Simulation summary

At the rMS-RPBEl level, D022 NbAl3 (space group I4/mmm) shows a near-Fermi-level density of states (DOS, window half-width ≈ 0.4 eV) of 0.170 states/eV per atom.